At the HSE06 on r2SCAN geometries level, a Ga atom (bonded to 5 O; 3.33 Å from the defect) at an O vacancy holding two H (charge +2; as one H on metal and a hydroxyl; the missing O was bonded to 1 In, 1 Ga and 1 Zn; nearest metals Zn at 1.9 Å, Ga at 2.0 Å, In at 2.5 Å, Ga at 2.7 Å and Ga at 3.1 Å) in amorphous form of InGaZnO₄ (remark: such values missed their lab check; a learned potential made the glass) shows a ⁷¹Ga C_Q of -12.2 MHz.